DFT results

At the AFQMC on cohesion (with the RPA's size correction) level, trigonal CaMg2P2 (P-3m1) shows an atomisation energy per atom calculated with AFQMC of 3.518 eV atom⁻¹ and a fraction of the cohesive energy due to electron correlation of 37 %.